DFT results

Within PET-OMAD-S (machine-learned potential), titanium mononitride (No. 221) is found to have a longitudinal speed of sound in a polycrystal of 8.457 km/s, a transverse speed of sound in a polycrystal of 4.336 km/s and an elastic Debye temperature of 643.5 K. Experiment gives TiN (B1, Fm-3m) a Debye temperature of 636 K (calorimetric, computed per mole of metal atoms only, low-temperature specific heat). Experiment gives TiN (Fm-3m) a longitudinal speed of sound of 9.4 km/s (Brillouin scattering) and a transverse speed of sound of 5.72 km/s (Brillouin scattering).

Within GGA-PBEsol, Al3P2As (No. 31) is found to have a longitudinal speed of sound in a polycrystal of 7.019 km/s, a transverse speed of sound in a polycrystal of 3.919 km/s and an elastic Debye temperature of 469.2 K.

La2AlSi2 (Immm) was studied in GGA-PBEsol, where its longitudinal speed of sound in a polycrystal equals 5.154 km/s, its transverse speed of sound in a polycrystal equals 3.025 km/s and its elastic Debye temperature equals 352.7 K.

V6GeSn (No. 200) was studied in PET-OMat-S (machine-learned potential), where its longitudinal speed of sound in a polycrystal equals 5.307 km/s, its transverse speed of sound in a polycrystal equals 2.284 km/s and its elastic Debye temperature equals 315.6 K.